With HSE06, we obtain for rhombohedral Al3In2P2As3 (R3m) (P = 2 GPa) a calculated VBM–CBM gap of 1.48 eV.